{"compound": "CaMgMo2N6", "space_group": "#1", "system": "under biaxial strain of +1% in the (010) plane", "method": "vdW-DF", "mean electron mass [m_e]": 0.76}
{"compound": "Pb4Sn4SeTe7", "space_group": "#160", "method": "MACE-MPA-0 (machine-learned potential)", "remark": "without LO-TO splitting", "top optical phonon [cm-1]": 147}